First-principles data

crystal  symmetry  case  method  calculated Eg [eV]
YScAgCu  P4mm  (110) surface, 4.8 Å film  vdW-DF-cx  0.0
Al2 Cu1 Hf2 Ni3  P3m1  (11-20) surface plane, film thickness 6.1 Å  DFT-HSE06  0.0